tetragonal Ag2HgGeTe4 (I-42m) was studied in PET-OMat-S+D3(BJ) (machine-learned potential), where its G_VRH equals 11.74 GPa, its Hill-averaged Young's modulus equals 32.33 GPa, its elastic stiffness coefficient c11 equals 53.32 GPa, its elastic stiffness coefficient c12 equals 39.97 GPa, its elastic stiffness coefficient c13 equals 39.28 GPa and its elastic stiffness coefficient c33 equals 51.39 GPa. orthorhombic ordered Ag2ZnIn0.5Ga0.5 (Cmmm) was studied in PET-MAD-S 1.6 (machine-learned potential), where its G_VRH equals 12.23 GPa, its Hill-averaged Young's modulus equals 34.75 GPa, its ω_max(Γ) of the simulation cell equals 167.8 cm^-1, its ΔE_mix vs. I4/mmm Ag2ZnIn and I4/mmm Ag2ZnGa equals 5.805 meV/atom, its isotropic Poisson ratio (VRH) equals 0.421 and its longitudinal wave velocity of the polycrystalline aggregate equals 3.145 km/s.